Calculations on intermetallic MnFe8Ni3 (#47) (under 2.5 GPa) with DFT-PBEsol yield an average DOS within approximately ±0.4 eV of the Fermi level of 1.123 states/eV per atom, an electron spin polarization in an energy window around EF of -29.80 % and a largest local magnetic moment (spin contribution) of 2.875 Bohr magnetons.

With DFT-r2SCAN, we obtain for TaFe (Pm-3m) (spins parallel) an average DOS within approximately ±0.4 eV of the Fermi level of 0.700 states/eV per atom, an electron spin polarization in an energy window around EF of 52.19 % and a largest local magnetic moment (spin contribution) of 1.564 Bohr magnetons.

With SCAN, we obtain for Ru5Pt2Si2Ge2 (P3m1) (at 5 GPa) an average DOS within approximately ±0.4 eV of the Fermi level of 0.694 states/eV per atom.

With DFT-r2SCAN, we obtain for MgIr2S6 (Cmmm) an average DOS within approximately ±0.4 eV of the Fermi level of 0.734 states/eV per atom.